{"formula": "Rb2ScAgF6", "sg": "R-3", "xc": "DFT-PBEsol", "remark": "doubtful: the cell is unstable against strain in DFT", "C11 [GPa]": 49.18, "C12 [GPa]": 66.64, "C13 [GPa]": 39.06, "C33 [GPa]": 55.17, "C44 [GPa]": 4.33}
{"formula": "LaCu2GeSi", "sg": "I4mm", "case": "point defect Al_Si, 1 in every 5 substituted", "xc": "r²SCAN+rVV10", "substitution energy E_sub [eV]": 0.54}
{"formula": "Ga3PAs2", "case": "film, in (010) orientation,, ~10 Å thick ({10-10} of the parent hexagonal lattice), outermost As replaced by Sb", "xc": "TASK", "valence band maximum below the vacuum level [eV]": 3.99}
{"formula": "Zr2SeS", "sg": "Pc", "xc": "HSE03", "remark": "doubtful: the gap is so narrow that the bands may be crossed or inverted", "calculated VBM–CBM gap [eV]": 0.14}
{"formula": "Nb4AlC2", "sg": "Cmcm", "case": "Ge substituting for Al, 1 in 4", "xc": "optB88-vdW", "remark": "doubtful: it includes the strain energy of another functional's geometry", "substitution energy E_sub [eV]": -0.14}
{"formula": "AgCuSnTe3", "sg": "P21/m", "xc": "HISS", "density of states within about 0.4 eV of the Fermi energy [states/eV per atom]": 0.394}
{"formula": "Cd2GeAs4", "sg": "Pnma", "xc": "optPBE-vdW", "remark": "doubtful: it includes the strain energy of another functional's geometry", "enthalpy of formation [eV/atom]": -0.06}
{"formula": "Fr2AlSb2", "sg": "C2/c", "case": "point defect Cd_Al, 1 in every 6 substituted", "xc": "r²SCAN+rVV10+SOC", "remark": "doubtful: it includes the strain energy of another functional's geometry", "substitution energy E_sub [eV]": 0.87}
{"formula": "Sc3InZn2N2", "sg": "Amm2", "xc": "PET-MAD-S 1.6 (machine-learned potential)", "remark": "doubtful: the cell and its end members may not have kept one structure", "excess enthalpy over a mechanical mixture of Cmcm Sc2ZnN and Cmcm In2ZnN [meV/atom]": -106.1}
{"formula": "ZrV2Te6", "case": "Bi substituting for Te (next to 2 V and 1 Zr) in a sheet, 1 in 18", "xc": "DFT-r2SCAN", "a-axis length [angstrom]": 3.861, "lattice constant b [angstrom]": 19.10, "height difference Δz between the highest and lowest atoms [angstrom]": 3.861, "⟨d⟩ from the doped site to its 3 NNs [angstrom]": 3.063, "change in the in-plane area per atom [%]": -0.730}
{"formula": "Ca3ScNBiSb", "sg": "C2/c", "xc": "DFT-HSE06", "calculated VBM–CBM gap [eV]": 0.37}
{"formula": "Mg3Y2Si3N8", "sg": "Pm", "case": "neutral point defect v_Mg (site 2 of 2), simulation box of 32 atoms", "xc": "DFT-r2SCAN", "calculated widest band gap in the vicinity of the Fermi level [eV]": 0.848, "calculated electronic gap between occupied and empty levels [eV]": 0.336}
{"formula": "A15 Cr3Si", "case": "point defect Mg_Si, 1 in every 8 substituted", "xc": "OFR2", "density of states within about 0.4 eV of the Fermi energy [states/eV per atom]": 0.668}
{"formula": "Ti2NbPd8", "sg": "C2/m", "xc": "DFT-PBEsol", "remark": "without LO-TO splitting", "ω_max(Γ) [1/cm]": 257}
{"formula": "Ni2B", "sg": "I4/mcm", "case": "point defect In_B, 1 in every 8 substituted", "xc": "DFT-PBEsol", "substitution energy E_sub [eV]": 4.12}
{"formula": "Hf2Ni2Ga", "sg": "P4/mbm", "xc": "PBEsol+DMFT", "largest local d moment surviving at long times in the paramagnet [Bohr magnetons]": 0.036, "max. instantaneous d moment [Bohr magnetons]": 1.032, "quasiparticle mass enhancement": 1.079}